Simulation summary

## BaSr2CaS4 (Cmmm)
r2SCAN results
remark: doubtful
CBM effective mass: 0.44 m0

## aluminum nitride
SG4 results
CBM effective mass: 0.29 m0

## CaYAsS (R3m)
HISS results
remark: doubtful
CBM effective mass: 0.30 m0

## zinc molybdate (C2/c)
r²SCAN+rVV10 results
CBM effective mass: 3.97 m0

## Tl2MnGeCl6 (R-3)
LDA results
remark: not the ground state; doubtful
CBM effective mass: 0.78 m0

## Pb2In3GaO8 (R-3m)
r2SCAN results
CBM effective mass: 0.76 m0

## TlMnSbI6 (P312)
r2SCAN results
remark: doubtful: two programs disagree under PBEsol
CBM effective mass: 1.23 m0

## Zn2Lu2AlGaSe2Te6 (P1)
GAM results
CBM effective mass: 0.20 m0

## InSb3S2Te4 (P1), nanosheet, 2-layer
vdW-DF results
CBM effective mass: 0.39 m0

## RbTlZn2Sb2 (P-3m1)
MS-B86bl results
CBM effective mass: 0.05 m0

## MgSn5Te6 (C2/m)
PBEsol results
remark: doubtful: the gap is so narrow that the bands may be inverted
CBM effective mass: 0.21 m0

## CdAt2 (R-3m), nanosheet, 2-layer
HSE06+D3 results
CBM effective mass: 0.17 m0

## Cs2CaH4 (I4/mmm)
r2SCAN results
CBM effective mass: 0.64 m0

## Na4LiSbO5 (Cm)
r2SCAN results
CBM effective mass: 0.40 m0

## double perovskite La2FeCoO6 (R-3)
r2SCAN results
remark: doubtful
CBM effective mass: 1.04 m0

## Cu2AgInTiSe4 (P-42m)
SCAN results
CBM effective mass: 0.75 m0